SrAu5Sb2 in Immm / r2SCAN meta-GGA / absorption of a small sphere in water (400 to 700 nm) 18 μm²/μm³ / absorption of a small sphere in water (700 to 1350 nm) 6.3 μm²/μm³
AuFe5Pt4 in P4/mmm / r2SCAN meta-GGA / absorption of a small sphere in water (400 to 700 nm) 13 μm²/μm³ / absorption of a small sphere in water (700 to 1350 nm) 5.7 μm²/μm³
InNi2Y2 in Cmmm / r2SCAN meta-GGA / absorption of a small sphere in water (400 to 700 nm) 19 μm²/μm³ / absorption of a small sphere in water (700 to 1350 nm) 6.1 μm²/μm³
As3La2PPt4 in P-4m2 / r2SCAN meta-GGA / absorption of a small sphere in water (400 to 700 nm) 15 μm²/μm³ / absorption of a small sphere in water (700 to 1350 nm) 7.2 μm²/μm³